Simulation summary

[r2SCAN] defect chalcopyrite CoGa₂S₄: effective mass of electrons in the (001) plane = 2.5 m_e, conduction-band effective mass along c = 3.4 m_e
[r2SCAN+rVV10] C₂₄H₂₆N₂O₁₈ (P1̄, no. 2): me* (4° from [100]) = 3.1 m_e, conduction-band effective mass along c = 8.3 m_e
[r2SCAN] AgCuIn2S4 (I-4): effective mass of electrons in the (001) plane = 0.12 m_e, conduction-band effective mass along c = 0.11 m_e
[r2SCAN+U] CaMnO3 (Imma): effective electron mass in the b direction = 0.35 m_e, conduction-band effective mass along c = 0.68 m_e, electron mass parallel to the a-axis = 0.68 m_e
[r2SCAN+rVV10] H₂Mg₄O₆Zn (P3̄m1, no. 164): effective mass of electrons in the (001) plane = 0.39 m_e, conduction-band effective mass along c = 0.45 m_e
[r2SCAN] LiSr2TcN4 (P21/m): effective mass mn* for electrons 10° away from the c axis = 0.63 m_e, effective electron mass in the b direction = 0.74 m_e, effective mass of electrons at an angle of 10° to the normal of the (100) plane = 1.8 m_e
[r2SCAN+rVV10] As₄Ba₃Sn (Pnma, no. 62): effective electron mass in the b direction = 0.42 m_e, electron mass parallel to the a-axis = 1.2 m_e, conduction-band effective mass along c = 3.6 m_e
[r2SCAN] Li3HF2 (P3m1): effective mass of electrons in the (001) plane = 0.97 m_e, conduction-band effective mass along c = 0.66 m_e
[r2SCAN+U] O₄V₂Zn (Cm, no. 8): electron mass parallel to the a-axis = 12 m_e, effective electron mass in the b direction = 17 m_e
[r2SCAN+U] MgNiO₆Pu (C2/c, no. 15): effective electron mass in the b direction = 2.0 m_e, electron mass 28° off the [101] direction = 4.4 m_e, electron mass 2° off the [101̄] direction = 23 m_e
[r2SCAN] HO₅PrS (P2₁/c, no. 14): electron effective mass at 15° from the normal to the ab plane = 1.4 m_e, me* (15° from [100]) = 2.4 m_e, effective electron mass in the b direction = 11 m_e
[r2SCAN] Na3U2VS6 (C2/m): electron mass parallel to the a-axis = 11 m_e, effective electron mass in the b direction = 29 m_e
[r2SCAN] CaEuAl3O7 (P21): effective electron mass in the b direction = 9.1 m_e
[r2SCAN] Ca₂Ga₂H₂O₈Si (I4̄2m, no. 121): effective mass of electrons in the (001) plane = 0.47 m_e, conduction-band effective mass along c = 0.46 m_e
[r2SCAN+rVV10] Cs₂MoO₂S₂ (P2₁/c, no. 14): electron mass 29° off the [101] direction = 2.5 m_e, effective electron mass in the b direction = 3.1 m_e, electron mass 11° off the [101̄] direction = 38 m_e
[r2SCAN] Br₃CuLi₂ (Imm2, no. 44): electron mass parallel to the a-axis = 0.32 m_e, conduction-band effective mass along c = 0.38 m_e, effective electron mass in the b direction = 0.39 m_e